DFT results

r2SCAN+rVV10 run on Y6AsTe5 (C2/m) finished: stiffness matrix element C11 = 108 GPa, stiffness matrix element C12 = 38.6 GPa, stiffness matrix element C13 = 51.9 GPa, stiffness matrix element C22 = 106 GPa, stiffness matrix element C23 = 53.7 GPa, stiffness matrix element C33 = 91.8 GPa